Computed values

Q: What does r2SCAN+U give for CrNbVO6 (space group P-421m)?
A: The theoretical density is 5.12 g cm⁻³ and the E_compound − E_competing phases is 8 meV per atom.